Relaxed structures from a DFT study of a free-standing (001) film of 6 cation layers cut from anatase (I41/amd) TiO2; 2×2 cell, with 3 NH3 taken up on each face per 57 Å² cell

They can include metastable forms, forms that only their symmetry keeps from distorting, and reference structures, such as a clean host or a free molecule. Many lattices were held, and may come from another functional. Learned potentials proposed many of the starting structures, and made any amorphous part.

A film (18 H, 6 N, 48 O and 24 Ti atoms), relaxed in r2SCAN+rVV10:
96
Lattice="7.5494 0 0 0 7.5494 0 0 0 31.5" pbc="T T F"
H 7.295 0.208 7.016
H 7.546 2.908 7.001
H 3.993 3.71 7.093
H 0.258 4.543 7.13
H 6.5 6.408 7.537
H 2.438 3.385 7.595
N 0.149 3.677 7.64
H 5.818 0.344 7.791
H 3.642 2.208 7.803
N 3.433 3.233 7.79
N 6.709 7.378 7.751
O 4.054 0.79 8.416
O 3.557 5.592 9.198
O 7.475 1.742 9.44
O 0.407 5.6 9.427
H 1.376 5.591 9.377
Ti 0.007 3.52 9.591
Ti 3.769 3.963 9.786
Ti 3.795 7.354 9.761
Ti 7.526 7.505 9.848
O 5.633 3.731 10.031
O 1.936 3.503 10.132
O 1.898 0.038 10.172
O 5.692 7.171 10.251
O 3.79 3.843 11.709
O 7.543 3.792 11.674
O 0.008 0.04 11.78
O 3.796 0.12 11.762
Ti 1.921 0.03 12.138
Ti 1.841 3.769 12.104
Ti 5.698 3.764 12.113
Ti 5.659 7.531 12.17
O 1.884 1.908 12.548
O 5.683 1.894 12.523
O 1.908 5.673 12.503
O 5.663 5.648 12.559
O 1.914 0.008 14.122
O 1.871 3.786 14.093
O 5.691 3.765 14.095
O 5.654 7.546 14.137
Ti 1.896 1.904 14.516
Ti 5.672 1.888 14.517
Ti 5.67 5.648 14.518
Ti 1.901 5.667 14.499
O 0.008 1.887 14.919
O 3.784 1.926 14.912
O 3.783 5.634 14.917
O 0.01 5.661 14.906
O 1.897 1.92 16.493
O 5.669 1.886 16.5
O 1.898 5.639 16.491
O 5.67 5.661 16.496
Ti 0.012 1.909 16.899
Ti 3.78 1.926 16.897
Ti 0.01 5.628 16.883
Ti 3.784 5.646 16.901
O 3.748 0.007 17.271
O 0.002 3.768 17.305
O 3.804 3.787 17.326
O 0.028 7.543 17.267
O 0.059 1.888 18.887
O 3.731 1.907 18.866
O 7.518 5.642 18.857
O 3.824 5.664 18.896
Ti 3.709 0.032 19.212
Ti 0.035 7.541 19.199
Ti 0.006 3.789 19.343
Ti 3.832 3.795 19.352
O 5.652 0.081 19.55
O 1.872 7.473 19.638
O 5.69 3.703 19.729
O 1.916 3.783 19.746
O 3.769 0.134 21.185
O 7.511 7.36 21.176
O 0.003 3.872 21.316
Ti 5.642 0.078 21.397
O 3.85 3.714 21.352
Ti 1.861 7.402 21.628
Ti 1.931 3.595 21.693
Ti 5.733 3.546 21.841
O 1.895 1.876 21.998
O 2.153 5.743 22.079
O 5.814 1.758 22.152
H 4.427 5.753 22.206
O 5.397 5.859 22.174
H 0.284 0.925 23.5
N 0.841 0.089 23.663
N 5.872 3.809 23.804
N 1.402 3.884 23.848
H 0.219 6.846 23.795
H 0.366 3.875 23.902
H 1.744 4.809 24.082
H 5.605 4.692 24.22
H 5.656 3.041 24.427
H 1.399 0.22 24.499
H 1.777 3.202 24.496
